Simulation summary

- SnCl4 on the Ru(0001) surface covered by one monolayer of H occupying fcc threefold hollows, intact molecule, surface coverage 0.99 nm^-2: r2SCAN+rVV10 shortest nonbonded Cl···Ru distance between adsorbate Cl and surface Ru 3.91 Å, largest change in Sn–Cl bond distance upon adsorption 0.003 Å